DFT results

| Compound | Space group | Theory | Result |
|---|---|---|---|
| SnPd2Ca | #12 | PBEsol | DOS near E_F (about ±0.4 eV) 0.478 states/eV per atom |
| Cd2Mg2S3Se | R3m | PET-OMat-S+D3(BJ) (machine-learned potential) | K_0 56 GPa |
| MgVO2 | C2/m | PBEsol+U | effective mass of electrons 0.38 m_0 |
| FeCuSrB2 | #119 | PBEsol | wavenumber of the lowest-lying optical phonon at the Brillouin zone centre (negative if imaginary) 120.8 cm⁻¹ |